DFT results

otherwise H-passivated Si(110) surface, reaction SiH2CH3* → SiH* + CH4(g) (elimination from an adsorbed fragment; the group's CH3 leaves with one of its own H atoms) at two bonded surface atoms (Si-SiH2CH3 and Si-H), 1.25 nm² cell
functional: rev-vdW-DF2//r2SCAN+rVV10
remark: not checked against measurements
activation barrier (from the start of the path): 2.58 eV
reverse barrier (from the adsorbed products): 1.01 eV

methylated amorphous SiO2 with 2.8 Si-CH3/nm² and 1.4 OH/nm² (model of SiOCH), reaction O-H* + HfCp2Me2 → O-Hf(C5H5)Me2* + CpH (HfCp2Me2 = bis(cyclopentadienyl)dimethylhafnium), 1.45 nm² cell
functional: ωB97M-V//r2SCAN+rVV10
remark: r2SCAN+rVV10 missed its lab check on barriers; one patch of a glass that a learned potential made; the slab may have a lower form
activation barrier (from the adsorbed state): 1.32 eV
transition-state energy (relative to the separated reactants): 0.49 eV